Simulation summary

r²SCAN run on trigonal Zn₇HgSe₇Te (space group P3m1, #156) finished: electron effective mass = 0.11 m_e
mBEEF run on monoclinic Ta₂Ti₅ (space group C2/m, #12) finished: density of states within about 0.2 eV of the Fermi level = 1.638 states/eV per atom